DFT-LDA predicts that the (100) face of orthorhombic Nb2AsP (Imm2, #44) (8.4 Å film) has a N(E) within ~0.2 eV of E_F of 0.695 states/eV per atom.